First-principles data

We ran r2SCAN+rVV10 on tBuOH adsorbed on bare Ir(111) (coverage 0.98 per nm², intact) and found that its shortest interfacial O-Ir bond, adsorbate O to substrate Ir is 2.24 Å, its largest C-O bond length change upon adsorption is 0.042 Å and its largest change in C-C bond length on adsorption is -0.013 Å.